Calculated properties

5-atom Au cluster on the bare RuAl(110) surface, adsorbed without reacting with the surface | PBEsol (remark: the same calculation in r2SCAN+rVV10 missed its lab check) | heaped or upright minus flat-lying energy difference 0.29 eV
monoclinic zirconium dioxide (#14), vacancy–calcium complex (V<sub>O</sub>–Ca<sub>Zr</sub>), charge -1, spin 1/2, on the O site with 3 Zr at a mean 2.09 Å, about C1 symmetry, nucleus: Zr with 6 O at 2.04 to 2.26 Å, with the most spin | PBEsol on HSE06 geometries (remark: not checked against measurements) | ⁹¹Zr quadrupole coupling constant C<sub>Q</sub> -48.8 MHz
Ge(111), with one F on each top Ge atom, etch step (*Ge)2GeF2 + HCl(g) → (*Ge)GeClF2 + *GeH (HCl breaking the Ge-Ge back bond; once the site has reacted with 1 F2), 1.25 nm² cell | r²SCAN+rVV10 (remark: an adsorbed atom starts beneath the surface; other bonds change too) | product-state length of the new Ge-Cl bond 2.13 Å | product-state length of the new Ge-H bond 1.50 Å
baddeleyite-type hafnia, strontium–niobium complex (Sr<sub>Hf</sub>–Nb<sub>Hf</sub>), charge-state-specific ground-state geometry | HSE06 (remark: not checked against measurements) | relaxation volume ΔV<sub>rel</sub> of the -2 charge state, Fermi energy at the valence band edge 11.8 Å³ | Ω<sub>rel</sub> for q = -2 with E<sub>F</sub> at the conduction-band minimum 11.6 Å³
CH<sub>3</sub>CH<sub>2</sub>I* → C<sub>2</sub>H<sub>5</sub>* + I* on Rh(111) already carrying 9.9 × 10¹⁴ F adatoms/cm², A = 1.01 nm² | RPBE//rev-vdW-DF2 (remark: not checked against measurements) | ΔE<sub>rxn</sub> (species adsorbed separately) 0.23 eV
amorphous Ga2O3, one triplet O2 molecule, at one cell's lowest site, centred 2.13 Å from the nearest atom of the undisturbed glass, closest contact O to O 2.50 Å | r²SCAN+rVV10 (remark: not checked against measurements; a learned potential made the glass; bonds of the glass change; the search can miss sites where the gas takes an electron or reacts) | solution energy E<sub>sol</sub> (gas-phase reference, negative = bound) 0.57 eV | zero-point vibrational energy (ZPVE) correction to the solution energy 0.05 eV
bare (10-10) face of AlN, surface N atom (bonded to 3 Al, and to Si of the adsorbate; 0.1 Å above the adsorbate-free surface's top heavy atom; one of 2 alike) beside reacted trisilylamine (split into H7NSi3 (on N) and 2 × H (on Al)), surface concentration Γ = 1.08 nm⁻² | r²SCAN+rVV10 (remark: other products may be lower) | minimum bond distance r<sub>min</sub>(N–Al) 1.90 Å | longest N–Al bond 1.99 Å | N–Si(ads) bond length 1.71 Å
H-covered Si(110) surface, apart from the reacting sites, reaction Cl* + H* → HCl(g) (recombinative desorption) at two top atoms that face each other across a trough (Si-Cl and Ge-H), surface supercell of 1.25 nm² | transition-state theory on r²SCAN+rVV10 (remark: this method missed its lab check on barriers; the products lie above the transition state) | log k (base 10, s⁻¹), 400 °C -5.7 | log k (base 10, s⁻¹), 600 °C -1.2 | log k (base 10, s⁻¹), 800 °C 1.7 | log k (base 10, s⁻¹), 1000 °C 3.7
reaction Pt(CH3)2(cod)* + O* → Pt(CH3)2* + cyclo[CH(O)CH2CH2CHCHCH2CH2CH]* on Pt(111), cod: 1,5-cyclooctadiene | harmonic transition-state theory on RPBE//rev-vdW-DF2 (remark: only an estimate, as no saddle converged) | log10(k<sub>f</sub>/s⁻¹) at 200 °C, per site at unit coverages 2.4 | log10(k<sub>f</sub>/s⁻¹) at 300 °C, per site at unit coverages 4.7 | log10(k<sub>f</sub>/s⁻¹) at 400 °C, per site at unit coverages 6.4 | log10(k<sub>rev</sub>/s⁻¹) at 300 °C, per site at unit coverages -0.9
amorphous In-Ga-Zn oxide (In:Ga:Zn = 3:1:1), O atom (bonded to 3 In and 1 Zn; 3.36 Å from the defect) at an O vacancy holding one H (charge -1; as H on metal; the missing O was bonded to 2 In and 2 Zn; nearest metals Zn at 1.9 Å, In at 2.2 Å, In at 2.3 Å, Zn at 2.3 Å and Zn at 3.0 Å) | r2SCAN (remark: such values missed their lab check; a learned potential made the glass; it may ionize in a larger cell; metals trap two of the electrons, and in HSE06 such forms are almost never as stable as charge +1) | electric quadrupole coupling constant C_Q of the O-17 nucleus 2.01 MHz | η<sub>Q</sub> 0.24
gaseous IrF4I2 | ωB97X-D3(BJ) (remark: a species has a lower, rearranged form) | total dipole moment 0.02 D
PdSi (palladium monosilicide) (#62), free-standing [001] nanowire (d = 0.43 nm), 6-atom Pd<sub>3</sub>Si<sub>3</sub> repeat unit | r2SCAN (remark: partly reconstructed from the ideal cut) | theoretical E<sub>g</sub> 0.68 eV; vs measured: undoped PdSi (B31, Pnma): band gap 0 eV (a metal, no gap)
gas-phase dissociative electron attachment e⁻ + MgCpPh → MgCp + Ph⁻ | PBE0-D3(BJ)//ωB97X-D3(BJ) (remark: not checked against measurements) | thermodynamic threshold (T = 0 K) 2.06 eV
reaction RhCl(CO)2* → Rh(CO)2* + Cl* on Si-terminated MnP-type RhSi(011) (axes b < a < c) precovered with 7.6 CH3 per nm², A = 1.58 nm² | harmonic transition-state theory on optB88-vdW//rev-vdW-DF2 (remark: the same calculation in rev-vdW-DF2 missed its lab check on clean surfaces' barriers; the barrier may be too high, as the path starts above the reactants' lowest state; the layer rearranges into a higher form than its reference, and a lower one may exist; the search may have missed a lower arrangement of the layer; may be too fast, as any rise to the separated fragments isn't counted) | log₁₀ of the reaction probability per gas-surface collision at 300 °C, without blocking by the layer 0.0
aqueous Si-O scission with F⁻ as the etching species (Si(OH)<sub>2</sub>F-OSiH<sub>3</sub> cluster for SiO<sub>2</sub>), 2 additional explicit water molecules, 1 M etchant, associative mechanism | r²SCAN-D4/SMD//B3LYP-D4 (remark: this method missed its lab check; the change with temperature is unreliable) | log10 of the per-bond transition state theory rate in s⁻¹ at 80 °C in 1 M etchant 6.1
AlFI<sub>2</sub>* → AlI<sub>2</sub>* + F* on D0₂₃-ZrAl<sub>3</sub>(110), Al-terminated | optB88-vdW//rev-vdW-DF2 (remark: the same calculation in rev-vdW-DF2 missed its lab check) | E<sub>a</sub> from the adsorbed reactant 0.47 eV | E<sub>TS</sub> − E(gas-phase reactant) -2.14 eV
3L MoS<sub>2</sub> (AbA/CaC/AcA), bottom-up stacking notation, uppercase anions | optB86b-vdW (remark: not checked against measurements; this method probably binds layers somewhat too strongly) | interlayer binding energy per unit area per interface 25.23 meV/Å²
reaction IrCp(CO)2(g) + 11/4 O3(g) → Ir(s) + 3/4 CpH(g) + 5/4 CO2(g) + 2 CO(g) + 11/4 O2(g) + 1/4 H2O(g) | CCSD(T) with measured sublimation enthalpies | ΔH<sub>r</sub> at 298 K -9.37 eV
ordered Hf<sub>0.5</sub>Zr<sub>0.5</sub>O<sub>2</sub> (#7), yttrium–titanium complex (Y<sub>Hf</sub>–Ti<sub>Hf</sub>), polar orthorhombic phase, Hf and Zr in alternate (001) planes, charge 0, spin 1/2, about C1 symmetry, nucleus: O with 1 Hf at 2.13 Å, 1 Ti at 2.14 Å, 1 O at 2.26 Å and 1 Zr at 2.27 Å, with the most spin | r²SCAN on HSE06 geometries (remark: a lower, rearranged state exists; in a test radical the isotropic part was over 25% off the all-electron value) | a<sub>iso</sub>(¹⁷O) -87.9 MHz | anisotropic part b of the ¹⁷O hyperfine interaction (A∥ = a<sub>iso</sub> + 2b) -88.4 MHz
galena (lead(II) sulfide) (#225), ruthenium at an interstitial site | r²SCAN+rVV10 (remark: this charge state isn't settled) | net atomic charge of Ru from Bader analysis, defect charge state +2 0.36 e | net atomic charge of Ru from Bader analysis, defect charge state 0 0.17 e
a-Ga-Zn-O (cation ratio Ga:Zn = 5:1), Zn atom (bonded to 4 O; 3.80 Å from the defect) at an O vacancy holding one H (charge +1; as H on metal; the missing O was bonded to 3 Ga; nearest metals Ga at 1.7 Å, Ga at 2.3 Å, Ga at 2.5 Å, Ga at 2.9 Å and Ga at 3.3 Å) | HSE06 on r²SCAN geometries (remark: such values missed their lab check; a learned potential made the glass; the sign means little, as η is near 1) | C_Q (e²qQ/h) of ⁶⁷Zn 15.5 MHz
bare Mo(110), band of the antisymmetric W-F stretch of F bonded to Mo and W (2 modes per cell) at the reacting site after the step WF6 → WF5* + F*, 1.1 nm² cell | PBEsol (remark: not checked against measurements; the product may have lower forms) | infrared intensity I<sub>⊥</sub> (per cell, field perpendicular to the surface plane) 0.2 km/mol
rock-salt magnesium oxide, vacancy–scandium complex (V<sub>O</sub>–Sc<sub>Mg</sub>), charge-state-specific ground-state geometry | r2SCAN (remark: the pair may not be bound; the supercell may bias an open shell's anisotropy; not checked against measurements) | biaxial strain coefficient of the defect formation energy ((001) plane, tensile positive), lowest value over all orientations, charge state +2, Fermi energy at the valence-band edge -133 meV/% | biaxial strain coefficient of the defect formation energy ((001) plane, tensile positive), highest value over all orientations, charge state +2, Fermi energy at the valence-band edge -122 meV/% | minimum ∂E<sub>form</sub>/∂ε over orientations, uniaxial tension along [110] with lateral relaxation, charge state +2, Fermi level at E<sub>v</sub> -63 meV/% | upper limit over orientations of the formation energy vs. tensile strain slope, uniaxial stress along [110], charge +2, Fermi energy at the valence band edge -58 meV/%
amorphous SiO<sub>2</sub> bearing F, in a rearranged configuration, one impact of a neutral 50 eV Ar atom, at normal incidence onto a 0 K slab, aimed 0.1 Å from the highest Si, flight line 0.89 Å from F (height 0.8 Å above the top) and 0.10 Å from Si (depth 0.4 Å below the top) | RPBE on r²SCAN geometries (remark: not checked against measurements; one trajectory, not a mean; a learned potential made the glass) | net impact-induced energy change after slab relaxation, counting departed species at rest and taking the unimpacted slab plus free projectile as zero 6.63 eV